{"formula": "Hg1 Lu4 Mg1 S8", "sg": "F-43m", "xc": "PBEsol", "ΔEf [eV/atom]": -1.7}
{"formula": "TaMoSe4", "sg": "Cm", "xc": "r2SCAN+rVV10", "remark": "doubtful: it includes the strain energy of another functional's geometry", "ΔEf [eV/atom]": -0.8}
{"formula": "O4 Ru1 Ti1", "case": "film with its surfaces parallel to the (010) planes, approximately 13 Å in thickness, {110}-oriented in the parent tetragonal frame, sulfur in place of the outermost oxygen", "xc": "WC", "magnetization M [μB/atom]": 0.1}
{"formula": "PdSe", "sg": "P63/mmc", "xc": "PW91", "DOS within ~0.2 eV of EF [states/eV per atom]": 0.463}
{"formula": "magnesium germanium nitride (MgGeN₂)", "sg": "P3m1", "case": "(11-20) facet, slab thickness = 6.4 Å", "xc": "PBEsol", "VBM depth below vacuum [eV]": 5.1}
{"formula": "zirconium orthosilicate (ZrSiO₄)", "sg": "I-4m2", "case": "(100) facet, slab thickness = 3.7 Å", "xc": "PBE", "VBM depth below vacuum [eV]": 7.4}
{"formula": "(11-20)-oriented PtCoO₂ delafossite surface", "case": "slab thickness = 5.6 Å", "xc": "PBEsol", "electron work function [eV]": 4.9}
{"formula": "carbon (C)", "sg": "Fd-3m", "case": "neutral monovacancy (V_C), 54-atom supercell", "xc": "r2SCAN", "mean outward displacement of first-shell atoms from the defect site [Å]": 0.123, "maximum host-atom displacement [Å]": 0.123}
{"formula": "Nb1 Re1 Si1", "sg": "P31m", "case": "neutral Si vacancy (V_Si) (9-fold site), pure-element reservoirs, 27-atom supercell", "xc": "optB88-vdW", "remark": "doubtful: it includes the strain energy of another functional's geometry", "formation energy [eV]": 1.8}
{"formula": "As7 Ga4 In4 P1", "sg": "Pm", "xc": "r2SCAN", "hole effective mass (harmonic mean over directions) [m_e]": 0.080, "energy relative to the composition-weighted average of InGaAs₂ and InGaP₂ in their Amm2 forms [meV per atom]": 4.090}
{"formula": "clinocervantite (diantimony tetroxide)", "case": "(001) facet, slab thickness = 9.1 Å", "xc": "rSCAN", "electron work function [eV]": 6.6}
{"formula": "Sn2Pt2S7Se", "sg": "Cm", "case": "sheet, 2 layers", "xc": "LDA", "calculated direct band gap [eV]": 1.425}
{"formula": "(100)-oriented Bi2 Nb1 O8 V1 surface", "sg": "I-4m2", "case": "slab thickness = 7.4 Å", "xc": "PBEsol", "VBM depth below vacuum [eV]": 7.2}
{"formula": "(110)-oriented Hf1 N3 Ti2 surface", "sg": "I4/mmm", "case": "slab thickness = 6.5 Å", "xc": "PET-OMAD-S (machine-learned potential)", "E_surf [J m-2]": 1.4}
{"formula": "(100)-oriented Co1 Ga3 surface", "sg": "P4₂/mnm", "case": "slab thickness = 15.7 Å", "xc": "PBE", "average nearest-neighbor distance [Å]": 2.377, "geometric slab thickness excluding atomic radii [Å]": 14.66, "smallest interatomic separation [Å]": 2.309}
{"formula": "Hf3 O8 Zr1", "sg": "Pmm2", "case": "In-for-Hf substitution (In_Hf) (site 2 of 2), 1 in every 6 substituted", "xc": "PBEsol", "a-axis lattice constant [Å]": 3.591, "lattice parameter b [Å]": 7.195, "c [Å]": 5.132, "mean dopant-site bond length (CN = 4) [Å]": 2.102, "volumetric strain based on volume per atom [%]": 1.676}
{"formula": "(010)-oriented Ge2 S1 Te1 surface", "sg": "Cm", "case": "slab thickness = 6.0 Å", "xc": "PBE", "E_surf [J m-2]": 0.3}
{"formula": "Bi2 Se1 Te2", "sg": "R-3m", "case": "2D form, 1L", "xc": "PBE+D3(BJ)", "electron affinity [eV]": 4.4}
{"formula": "PtTe", "sg": "R-3m", "case": "(10-11) surface, 10.1 Å film", "xc": "PBE", "remark": "doubtful: it includes the strain energy of another functional's geometry", "E_surf [J m-2]": 0.7}
{"formula": "rutile germania", "xc": "PBEsol", "a-axis lattice constant [Å]": 4.425, "c [Å]": 2.887, "lab value": "a = 4.39, c = 2.86 Å (rutile)"}
{"formula": "Cu3 Mg1 S2 Se2", "sg": "P3m1", "case": "Bi-for-Mg substitution (Bi_Mg), 1 in every 4 substituted", "xc": "PBE", "DOS within ~0.4 eV of EF [states/eV per atom]": 0.591}
{"formula": "Hf1 S1 Se1", "sg": "P3m1", "case": "2D form, 2L", "xc": "PBE", "VBM depth below vacuum [eV]": 5.7}
{"formula": "CuPt", "sg": "P4/mmm", "case": "(110) surface, 9.8 Å film", "xc": "PBE", "E_surf [J m-2]": 1.7}
{"formula": "Mo1 Nb1 S2 Se2", "sg": "P-6m2", "xc": "r2SCAN+D3(BJ)", "a-axis lattice constant [Å]": 3.318, "c [Å]": 12.51}
{"formula": "Be2 Br3 Cl1", "sg": "Cm", "xc": "LDA", "hole effective mass (harmonic mean over directions) [m_e]": 3.290}
{"formula": "(11-20)-oriented Mg1 S2 surface", "sg": "R-3m", "case": "slab thickness = 21.9 Å", "xc": "HSE06", "calculated direct band gap [eV]": 2.259}
{"formula": "Ge1 Sn1", "sg": "Imm2", "case": "In-for-Sn substitution (In_Sn) (site 1 of 5), 10% In doping", "xc": "RPBE", "remark": "doubtful", "DOS within ~0.4 eV of EF [states/eV per atom]": 0.153}
{"formula": "Br6 Fe1 Ni2", "sg": "C2/m", "case": "2D form, 2L", "xc": "rev-vdW-DF2", "average nearest-neighbor distance [Å]": 2.545, "z_max − z_min of the atomic positions [Å]": 9.135, "average interlayer spacing [Å]": 6.149}
{"formula": "cadmium tin arsenide (CdSnAs₂)", "sg": "R-3m", "case": "(11-20) facet, slab thickness = 7.9 Å", "xc": "PBEsol", "electron work function [eV]": 4.7}
{"formula": "In1 N4 Sc2 Y1", "sg": "I-4m2", "xc": "HSE06", "calculated direct band gap [eV]": 1.825}
{"formula": "(10-10)-oriented Pt1 Sn2 Zn1 surface", "sg": "P-3m1", "case": "slab thickness = 15.2 Å", "xc": "PET-OMAD-S (machine-learned potential)", "E_surf [J m-2]": 0.8}
{"formula": "(110)-oriented rocksalt cerium monosulfide surface", "case": "slab thickness = 22.1 Å", "xc": "PBE", "E_surf [J m-2]": 1.2}